Calculated properties

We ran B3LYP-D4/C-PCM with no outer waters on aqueous [LaF2(H2O)6]⁺ (dodecahedral, singlet) and found that its maximum harmonic vibrational wavenumber is 3845 cm^-1. When the gas-phase dissociation c-C4H3F5 → C4H2F5 (SMILES FC1[CH]C(F)(F)C1(F)F) + H (parent molecule: 1,1,2,2,3-pentafluorocyclobutane) is calculated with r2SCAN-D4//ωB97X-D3(BJ) (remark: not checked against measurements), the ΔE_diss(0 K) is 4.15 eV. We ran r2SCAN on an O atom (bonded to 1 In, 1 Ga and 1 Zn at 1.87 to 2.12 Å) in a-InGaZnO4 model prepared by cooling at 3 K/ps (defect-free, quenched sample 3) (remark: such values missed their lab check; a learned potential made the glass) and found that its ¹⁷O quadrupolar coupling constant C_Q is 3.36 MHz and its electric-field-gradient (EFG) asymmetry η is 0.40. When the reaction [C3H7O]* + HfCp(NMe2)3 → NMe2* + [C3H7O]Hf(C5H5)(NMe2)2 (HfCp(NMe2)3 = (cyclopentadienyl)tris(dimethylamido)hafnium) at a full inhibitor layer of isopropanol (bound by iPrOH + OH* → C3H7O* + H2O; 5.0 per nm²) on a-HfO2 (6.7 OH/nm²) (1.19 nm² cell, gas at 10 Pa) is calculated with transition-state theory on rev-vdW-DF2//r2SCAN+rVV10 (remark: not checked against measurements; from a constrained structure, not a true saddle; one patch of a glass that a learned potential made; with estimated vibrations), the k_B T² d ln k/dT for the reaction from the adsorbed state at 250 °C is 4.98 eV, the lg(k/s⁻¹) for the reaction starting from the adsorbed state, 250 °C is -39.9 and the decadic logarithm of the reaction probability per incident molecule at 250 °C is -53.4. We ran RPBE//rev-vdW-DF2 on H2 adsorbed on Si-terminated CoSi2(111) with 16.1 × 10¹⁴ atoms/cm² of predeposited Si (1.12 nm² cell) (remark: the same calculation in rev-vdW-DF2 missed its lab check on clean surfaces) and found that its E_ad (negative = bound) is 0.02 eV and its ΔE_ads relative to the clean surface (positive = weaker adsorption) is 0.00 eV. We ran r2SCAN-D4//ωB97X-D3(BJ) on dissociative electron attachment to gas-phase C2F5CN yielding F⁻ and CF2CF2CN (parent molecule: pentafluoropropionitrile) (remark: not checked against measurements) and found that its thermodynamic threshold energy at 0 K is 1.88 eV. We ran r2SCAN+SOC on Al3Zr5C [P63/mcm] (r2SCAN structure) and found that its ballistic conductance per unit area across the (0001) plane is 0.746 ×10¹⁵ S/m², its ballistic conductance per unit area across the (10-10) plane is 0.241 ×10¹⁵ S/m², its ballistic conductance per unit area across the (11-20) plane is 0.242 ×10¹⁵ S/m² and its ballistic conductance per unit area across the (10-11) plane is 0.606 ×10¹⁵ S/m². We ran HISS on O interstitial in amorphous Ga-Zn-O (Ga:Zn = 2:1) (at a site where it rests at charge 0 as a peroxide ion, with O bonded to Ga at 2.06 Å, Ga at 2.22 Å, and O bonded to Ga at 1.95 Å, Ga at 2.08 Å) (remark: a learned potential made the glass; not checked against measurements, and a related check on crystals missed; a single hole may be bound too weakly; one site in one model) and found that its effective electron correlation energy (U) is -0.45 eV. When one CO2 molecule in OSG (SiCOH) with two methyl groups per three Si atoms (modeled as Si27C18O45H54) (at one cell's lowest site, centred 2.65 Å from the nearest atom of the undisturbed glass, closest contact O to H 2.66 Å) is calculated with PBE0-D3(BJ) on r2SCAN+rVV10 geometries (remark: not checked against measurements; the glass is a bond-switching model), the incorporation energy relative to the isolated gas species (negative if bound) is -0.35 eV. We ran HSE06 on r2SCAN geometries on a Ga atom (neighbours O at 1.83, 1.83, 1.89 and 1.92 Å; nearest metal Zn at 2.85 Å; 4.58 Å from the defect) at an O vacancy holding one H (charge 0; as H on metal; the missing O was bonded to 3 Ga; nearest metals Ga at 1.3 Å, Ga at 1.7 Å, Ga at 2.8 Å, Ga at 3.3 Å and Ga at 3.5 Å) in amorphous Ga-Zn oxide (Ga:Zn = 5:1) (remark: a learned potential made the glass; this form is never the stable one in HSE06) and found that its atomic s spin population ρ_s in the PAW sphere is 0.004 electrons, its p component of the local spin magnetization in the PAW sphere is 0.005 electrons and its d-projected spin population within the atomic PAW sphere is 0.001 electrons. We ran PBEsol on the point defect Cr_W in bcc tungsten (remark: this method missed its lab check) and found that its ΔE^f (hydrostatic, ΔV/V_0 = -1.5%) is -119 meV, its ΔE^f (hydrostatic, ΔV/V_0 = +1.5%) is 111 meV, its strain-induced change in formation energy, (110) biaxial strain of -2% is -211 meV, its strain-induced change in formation energy, (110) biaxial strain of +2% is 151 meV, its change in defect formation energy at -1% strain under uniaxial stress along [100] is -37 meV and its change in defect formation energy at +1% strain under uniaxial stress along [100] is 32 meV. When the reaction Br* + H* → HBr(g) (recombinative desorption) at two neighbouring top atoms (Si-Br and Ge-H) on Si(111) surface with all other surface sites capped by H (1.15 nm² cell) is calculated with transition-state theory on HSE06-D3(BJ)//r2SCAN+rVV10 (remark: r2SCAN+rVV10 missed its lab check on barriers; a state with two lone dangling bonds may have a lower, spin-polarized form; the products lie above the transition state; the saddle may be that of another motion), the log10 k (k in s⁻¹) at 400 °C is -6.0, the log10 k (k in s⁻¹) at 600 °C is -1.4, the log10 k (k in s⁻¹) at 800 °C is 1.5 and the log10 k (k in s⁻¹) at 1000 °C is 3.5. We ran r2SCAN on InP [F-43m] (in compression along [111], other stresses relaxed) and found that its Young's modulus E in the linear elastic regime is 112 GPa. When the reaction N-AlMe2* + NH3 + NH3 → N-AlMe(NH2)* + CH4 + NH3 (co-reactant's ligand exchange; following N-H* + AlMe3 → N-AlMe2* + CH4; the grafted Al is bonded to one N and one NH2 of the surface) on NH2/H-terminated AlN(10-10), with one NH2 per surface Al and one H per surface N (0.93 nm² cell) is calculated with RPBE//r2SCAN+rVV10 (remark: not checked against measurements), the binding energy of both co-adsorbed molecules before reaction, negative if bound is 0.00 eV, the reaction energy from separated reactants to separated products is -1.05 eV, the energy change from the separated reactants to the separated products, at the energetically preferred site found is -1.06 eV, the energy change from separated reactants to products still adsorbed on the surface is -0.95 eV and the E_des (both gaseous products together) is -0.10 eV. When the gas-phase dissociation Si(OEt)3 → Si(OEt)2 + OEt is calculated with PBE0-D3(BJ)//ωB97X-D3(BJ) (remark: not checked against measurements; a structure keeps a stray imaginary mode), the ΔE_diss(0 K) is 2.76 eV. We ran r2SCAN on Ag on Si's site in 4H-SiC [P63mc] (4H polytype, hexagonal (h) Si site, neutral, 3 unpaired electrons) and found that its Ag–C distance to the 4 nearest C neighbors is 2.14 angstrom and its Ag–C bond-stretching force constant (4 nearest C neighbours) is 5.9 eV/Å². When the point defect Re_Si in β-silicon nitride (net spin 1 μB at charge +2 and 2 μB at charge +1) is calculated with DD-r2SCAN (remark: such values missed their lab check), the 0 K emission peak width (FWHM) for capture of a CBM electron by the +2 charge state is 0.52 eV. We ran ωB97X-D3(BJ) on the gas-phase ligand exchange MoF5 + Al(CH3)3 → Mo(CH3)F4 + Al(CH3)2F and found that its distance between the Mo and F atoms of the reacting bond in the first reactant is 1.81 angstrom, its Mo-F Mayer BO (reacting bond, reactant 1) is 0.96, its Hirshfeld partial charge on the Mo atom of the first reactant is 1.08 e, its reacting Al-C bond distance in reactant 2 is 1.96 angstrom, its Mayer bond order of the reacting Al-C bond in the second reactant is 1.05 and its Hirshfeld charge of the aluminum atom in the second reactant is 0.59 e. When the point defect B_O in rhombohedral barium titanate is calculated with DD-RSH-CAM (remark: not converged with the cell's size; the carriers may be the host's own; a charge may not be stable), the (2-/3-) thermodynamic transition level above the valence band edge is 4.57 eV and the (2-/3-) thermodynamic transition level below the conduction band edge is 0.74 eV. When the reaction C4H10O3P* + H2 → BuPO3H2 + H* at a full inhibitor layer of butylphosphonic acid (bound by BuPO3H2 + OH* → PC4H10O3* + H2O; 5.4 per nm²) on a-Al2O3 (7.2 OH/nm²) (1.11 nm² cell) is calculated with rev-vdW-DF2//r2SCAN+rVV10 (remark: r2SCAN+rVV10 missed its lab check on layers' densities and losses; one patch of a glass that a learned potential made; other bonds change too; the reference surface relaxed to a lower form; the slab has a lower form), the reaction energy from the separated reactants to the separated products is 2.33 eV and the by-product desorption energy is 0.81 eV. We ran LDA on r2SCAN geometries on 1/2[1-10](111) slip in GaP (gallium phosphide) [F-43m] (in the shuffle set) (remark: not checked against measurements) and found that its γ_us (normal relaxation only) is 1435 mJ/m². When the gas-phase dissociative electron attachment e⁻ + IrCp(CO)(NH3) → IrCp(NH3)⁻ (rearranged) + CO is calculated with PBE0-D3(BJ)//ωB97X-D3(BJ) (remark: not checked against measurements), the thermodynamic threshold energy at 0 K is 2.81 eV. We ran PBEsol at r2SCAN's lattice on the Va_Ga-B_Ga associate in hexagonal gallium nitride (charge -3, C1 symmetry, local vibrational mode: the 2nd highest of 6 found about its light atoms, in a phonon gap) (remark: its lab check passed, but had no case like this; the defect has a further local mode, which wasn't calculated; further local modes may be missing) and found that its harmonic wavenumber ν̃ is 481 cm^-1. We ran r2SCAN on polar orthorhombic (Pca21) Hf0.5Zr0.5O2 with La on 6.25% of the cation sites, Ge on 3.12% of the cation sites and compensating vacancies on 1.56% of the O sites (stress-free, one quasi-random Zr15Hf14La2GeO63 cell, uniform polarization reversal through the tetragonal structure) (remark: not checked against measurements; includes an atom's hop to another site) and found that its ferroelectric switching barrier is 36.0 meV per formula unit, its relative energy of the reversed state (initial state = 0, dopants not redistributed) is -3.7 meV per formula unit and its spontaneous polarization P_s (half the switched charge along c) is 45.0 μC cm⁻².